Simulation summary

strontium platinum copper arsenide SrPtCuAs2 (No. 129), neutral interstitial As, supercell size: 30 atoms, reference: pure elements
functional: DFT-HSE06
remark: doubtful: it includes the strain energy of another functional's geometry
formation enthalpy: 2.25 eV

titanium vanadium carbide Ti3V2C5 (No. 12)
functional: DFT-HSE06
density of states N(E) averaged over approximately EF ± 0.2 eV: 0.252 states/eV per atom